{"compound": "cubic gallium arsenide", "system": "Ti substituting for Ga (TiGa), charge 0, spin 1/2, about D2d symmetry, nucleus: Ti with 4 As at 2.51 to 2.52 Å, part of the defect and with the most spin", "method": "PBEsol on HSE06 geometries", "remark": "not checked against measurements; a mean over unlike nuclei or directions; another electronic state than HSE06's", "CQ(⁴⁷Ti) [MHz]": -8.71}
{"compound": "bare Pt(111)", "system": "ordered monolayer of the phosphonic acid C12H24F3O3P (R-PO(OH)2 → RPO3H* + ½ H2, R = 12,12,12-trifluorododecyl), 4.28 molecules per nm², 2 per cell", "method": "optB88-vdW on rev-vdW-DF2 geometries", "remark": "not checked against measurements", "SAM formation energy per molecule vs the unfunctionalized surface and gas-phase precursor (negative if exothermic) [eV]": -2.32}
{"compound": "cubic boron arsenide", "space_group": "F-43m", "system": "Pd in an interstitial position (Pd_i), in the energetically most favorable arrangement on its migration route", "method": "r2SCAN meta-GGA", "remark": "not checked against measurements", "relaxation volume of the defect with charge 0 [Å^3]": 19.6}
{"compound": "hydroxylated α-cristobalite SiO2(101) (single silanols, 4.9 OH/nm²)", "system": "band of the umbrella of CH3 bonded to Si (3 modes per cell) at the reacting site before the step O-SiMe3* + SiH2(NEt2)2 → O-SiH2(NEt2)* + SiMe3(NEt2) (earlier: SiMe3(NMe2) binds at O-H and loses NMe2 as HNMe2), simulation cell of 1.6 nm²", "method": "rev-vdW-DF2", "remark": "not checked against measurements", "infrared intensity per cell for polarization perpendicular to the surface [km/mol]": 17}
{"compound": "aqueous Si(OH)F2-OSiH3 + F⁻ reaction (Si–O cleavage, SiO2 cluster model)", "system": "microsolvated by 4 extra waters, 1 mol/L etchant, associative route", "method": "ωB97M-V/C-PCM//B3LYP-D4", "remark": "this method missed its lab check; in ωB97M-V/SMD it lies below a neighboring minimum, so is no barrier from that side", "relative Gibbs energy of TS4 (hydrogen transfer, 25 °C, separated reactants taken as zero) [kJ/mol]": 37.5}
{"compound": "a-AlF3", "system": "ligand transfer F* + Hacac → acac* + HF, which hands acac to a top Al atom (originally bonded to 5 F), cell area 1.39 nm²", "method": "r2SCAN+rVV10", "remark": "not checked against measurements; one site of one small amorphous model", "initial-state adsorption energy E_ads (negative values indicate binding) [eV]": -2.22, "reaction energy with products still adsorbed, relative to the separated reactants [eV]": -1.09, "ΔE_rxn (separated reactants → separated products, lowest-energy surface configuration found) [eV]": -0.47}
{"compound": "reaction Al(N(CH3)2)(iPr-amd)* → Al(N(CH3)2)* + iPr-amd* on Al/Cu-terminated η2-CuAl(001) (axes b < c < a)", "system": "iPr-amd: N,N'-diisopropylacetamidinate", "method": "rev-vdW-DF2", "remark": "the barrier may be too low, as DFT didn't follow the whole path; DFT didn't follow the whole path", "Al-N separation at the saddle point for the dissociating bond [Å]": 2.76, "imaginary frequency of the transition state (magnitude, rigid slab) [1/cm]": 32, "net charge on the adsorbate at the saddle point (Bader partitioning) [e]": -1.33, "change in forward activation energy on including zero-point energy [eV]": -0.04}
{"compound": "amorphous In-Zn oxide (In:Zn = 5:1)", "system": "O atom (bonded to 3 In and 1 Zn; 3.02 Å from the defect) at an O vacancy (charge +2; the missing O was bonded to 3 In; nearest metals In at 2.3 Å, In at 2.5 Å, In at 3.2 Å, In at 3.6 Å and In at 3.7 Å)", "method": "HSE06 on r2SCAN geometries", "remark": "such values missed their lab check; a learned potential made the glass; includes a lasting rearrangement of the glass; the sign means little, as η is near 1", "¹⁷O C_Q [MHz]": 3.27}
{"compound": "ZrSiO4", "space_group": "I41/amd", "system": "F on O's site next to La on Zr's site, charge -1, spin 1/2, about Cs symmetry, nucleus: O with 1 Si at 1.60 Å, 1 Zr at 2.19 Å and 1 La at 2.32 Å, 2.19 Å from the atom with the most spin", "method": "r2SCAN on HSE06 geometries", "remark": "this charge is never the stable one; in a test radical the isotropic part was over 25% off the all-electron value", "¹⁷O isotropic hyperfine coupling constant [MHz]": 1.17, "axial component of the ¹⁷O hyperfine tensor, (A∥ − A_iso)/2 [MHz]": -0.52}
{"compound": "amorphous InGaZnO4 slab bearing 6.9 OH per square nanometer of surface", "system": "band of the torsion of OH bonded to Ga (one mode per cell) at the reacting site after the step O-H* + AlMe3 → O-AlMe2* + CH4, simulation cell of 1.2 nm²", "method": "DFT (PBEsol)", "remark": "such values missed their lab check in r2SCAN+rVV10; one small patch, and a learned potential made the glass; the product may have lower forms", "harmonic normal-mode frequency [1/cm]": 426}
{"compound": "diplatinum silicide", "space_group": "I4/mmm", "system": "free-standing (001) slab, 0.4 nm thick,, thickness 3 atomic layers, two Si-terminated surfaces, T = 300 K, I ∥ [110]", "method": "PBEsol + non-self-consistent spin-orbit coupling on rescaled r2SCAN geometries", "remark": "not checked against measurements", "ballistic conductance per unit width [G₀/nm]": 1.51, "ballistic conductance normalised to cross-sectional area [×10¹⁵ S/m²]": 0.295, "ballistic conductance per unit area normalised by its bulk value": 0.573, "conductivity normalised by its bulk value at the same constant τ": 0.392}
{"compound": "Hf2Si2O5N2 (amorphous)", "system": "reaction Si-O + NH3 → Si-NH2 + H-O of one molecule with one Si-O bond, 1.61 Å Si–O bond, the one site taken for a low TS, attacked Si neighbours 3 O and 1 N, leaving O neighbours 1 Si and 1 Hf, 166° to the bond", "method": "r2SCAN+rVV10", "remark": "this method missed its lab check on reaction energies; a learned potential made the glass; other bonds change too; the search is unsure in glasses with a metal; the attacked bond doesn't fully break", "energy of the product minus that of the free molecule plus the empty glass [eV]": 0.33}
{"compound": "metal-insulator-metal structure with Pt(111) electrodes and an amorphous SiO2 dielectric", "system": "Si atom (bonded to 2 O at 1.62 to 1.63 Å and 2 Pt at 2.29 to 2.33 Å; 2.1 Å into the amorphous SiO2 from the electrode's outer plane) in a stack", "method": "LAK ΔSCF on r2SCAN geometries", "remark": "atoms' shifts narrowly missed their lab check; one small model of the interface; the stack has a lower, rebuilt form; the shift's zero is unsure by a few tenths of an eV; the frozen core made Si's shifts 12% too large in test molecules", "silicon 2p binding energy minus its average over the amorphous SiO2 region 3 to 5.5 Å away from the metal [eV]": -1.82}
{"compound": "a-In2O3", "system": "O atom (bonded to 4 In; 3.38 Å from the defect) at an O vacancy holding two H (charge +2; as one H on metal and a hydroxyl; the missing O was bonded to 4 In; nearest metals In at 2.1 Å, In at 2.1 Å, In at 2.4 Å, In at 2.6 Å and In at 3.5 Å)", "method": "HSE06 on r2SCAN geometries", "remark": "such values missed their lab check; a learned potential made the glass", "¹⁷O C_Q [MHz]": -2.56}
{"compound": "bare tetragonal W2N(001), of the β-Mo2N type", "system": "ordered monolayer of the carboxylic acid C9H18O2 (R-COOH → RCOO* + ½ H2, R = octyl), 5.46 molecules per nm², 1 per cell", "method": "rev-vdW-DF2", "remark": "this kind of calculation missed its lab check", "monolayer height, measured from the uncoated surface's highest atom to the molecules' highest atom with H omitted [Å]": 11.8}
{"compound": "oxygen vacancy near the interface of silicon (001) with HfO2", "system": "6.5 Å into the amorphous HfO2 from interface 1, the upper (001) face of Si against HfO2, total charge +2, reaction: H in the O vacancy + H on a nearby anion → the vacancy + H2", "method": "HSE06 hybrid DFT", "remark": "one path at one site in one model; the end was held apart, and is no minimum; the H2 is bound to the site; not checked against measurements", "reaction energy [eV]": 1.10}
{"compound": "hafnium carbide", "space_group": "Fm-3m", "system": "Cd substituting for C (CdC)", "method": "PBEsol on r2SCAN geometries", "remark": "not checked against measurements", "Cd impurity formation energy, referenced to bulk Cd and diamond [eV]": 5.75}
{"compound": "amorphous InGaZnO_x (In/Ga/Zn molar ratio 3/2/1)", "system": "O atom (bonded to 2 In and 1 Ga at 1.80 to 2.18 Å), undefected host, quenched structure no. 8", "method": "r2SCAN with semicore states", "remark": "such values missed their lab check; a learned potential made the glass", "¹⁷O C_Q [MHz]": 5.29}
{"compound": "interstitial hydrogen close to the interface of amorphous Al2O3 with the (001) face of In2O3 in the bixbyite structure", "system": "1.2 Å into the amorphous Al2O3 from interface 1, bonded to 1 O at charge +1, bonded to 2 In at charge -1, Fermi level at the VBM of bixbyite In2O3, against H2 molecules", "method": "HISS", "remark": "one site in one model; its depth differs with its charge; not checked against measurements", "formation energy of the -1 charge state [eV]": 4.78}
{"compound": "WCl5 on OH/H-terminated Ge(100)-(2×1), one of each per dimer, with the OH groups all on one side of the dimer row", "system": "molecular adsorption, coverage 0.78 nm⁻²", "method": "ωB97M-V//r2SCAN+rVV10", "remark": "not checked against measurements; a bond of the surface opens", "electronic adsorption energy ΔE_ads, exothermic negative [eV]": -2.47}
{"compound": "V_N + F near the Si3N4/Si(001) interface", "system": "distance from interface 1 into the amorphous Si3N4: 2.1 Å", "method": "r2SCAN meta-GGA", "remark": "one site in one model; a lower state of another sort isn't counted; includes a wider rearrangement of the stack; the defect moves or rebonds away from this site; not checked against measurements", "energy required to remove F as a free atom with EF at the top of the Si valence band [eV]": 7.50}
{"compound": "TaO(C2H3O2)2(OH)2(H2O)⁻ (aq)", "system": "distorted octahedral, singlet, ligand bound by 2 carboxyl O; ligand, in any protonation state: acetate", "method": "ωB97M-V/SMD//B3LYP-D4 with no outer waters", "min. Wiberg BO for Ta–O(carboxyl)": 0.30, "highest WBI among the bonds from Ta to the ligand's carboxyl O atoms": 0.48, "WBI(Ta–O_oxo)": 1.70, "smallest Ta–O(hydroxide) Wiberg bond index (WBI)": 0.83, "greatest Wiberg bond index from Ta to a hydroxido ligand": 0.84, "Ta–O(water) Wiberg bond order": 0.38}
{"compound": "amorphous Ti36Si24C40 (a-Ti36Si24C40)", "system": "rapidly cooled from the liquid state", "method": "r2SCAN on PBEsol geometries", "remark": "some light atoms bonded to each other; not fully relaxed; a learned potential made the glass", "approximate fractional Ti character of the projected DOS at εF [%]": 83, "approximate fractional Si character of the projected DOS at εF [%]": 7, "approximate fractional C character of the projected DOS at εF [%]": 10}
{"compound": "alpha-alumina", "system": "La substituting for Al next to Ge substituting for Al (LaAl–GeAl), charge +2, spin 1/2, about C1 symmetry, nucleus: O with 3 Al at 1.87 to 1.94 Å, 1 O at 2.09 Å and 1 La at 2.21 Å, 2.09 Å from the atom with the most spin", "method": "HSE06 hybrid DFT", "smallest-magnitude principal value of the ¹⁷O hyperfine tensor [MHz]": -14.9, "principal component of A(¹⁷O) with the second-largest magnitude [MHz]": -15.5, "¹⁷O principal hyperfine coupling constant (largest in magnitude) [MHz]": -198, "core-polarisation term of the isotropic ¹⁷O HFCC [MHz]": 50.9}